compound  space group  method  E_f [eV/atom]
BeGeP2  I-42d  r²SCAN+rVV10  -0.34
Cd3V6C4  P-31m, No. 162  r²SCAN  -0.45
Fe12CN2  P312  r²SCAN  0.05
V3Be2Si  Cmcm  r²SCAN  -0.30
Ga3Ir2Ta10  Pnnm, No. 58  r²SCAN  -0.41
NaInGeO4  Pnma  r²SCAN  -1.93
Sc2BeTe4  Pnma, No. 62  r²SCAN+rVV10  -1.12
In3NaP2Te2  P-4m2, No. 115  r²SCAN  -0.53
PbSi2O5  P21/c, No. 14  HSE06  -2.48
CsAsS2  C2/m  r²SCAN+rVV10  -0.79
W7HgSi14N28  P-6, No. 174  r²SCAN  -1.07
Os2Te3Se  P21, No. 4  r²SCANh  -0.20